Computed values

| Crystal | Space group | Theory | Remark | Result |
|---|---|---|---|---|
| YbAgBi | P63mc | r²SCAN+SOC | The undoped crystal's own electrons and holes change the coefficient by 10 μV/K or more up to 10²¹ per cm³ at 300 K, up to 10²¹ at 600 K and up to 10²¹ at 900 K, and the second set's often at heavier doping and lower temperature too. Those values, of which some even have their sign reversed, hang on the overlap, and on giving electrons and holes the same relaxation time. r2SCAN can close a real gap | intrinsic S at T = 300 K (DOS scattering model) -82 μV K⁻¹; intrinsic S at T = 600 K (DOS scattering model) -65 μV K⁻¹; intrinsic S at T = 900 K (DOS scattering model) -61 μV K⁻¹ |
| rhombohedral GaSiTe | No. 166 | r²SCAN+SOC | The undoped crystal's own electrons and holes change the coefficient by 10 μV/K or more up to 10¹⁸ per cm³ at 900 K, and the second set's often at heavier doping and lower temperature too. Those values hang on the gap, and on giving electrons and holes the same relaxation time. r2SCAN usually makes a gap too narrow. HSE06 gives these bands a gap of 1.08 eV | intrinsic S at T = 600 K (DOS scattering model) 418 μV K⁻¹; intrinsic S at T = 900 K (DOS scattering model) 301 μV K⁻¹ |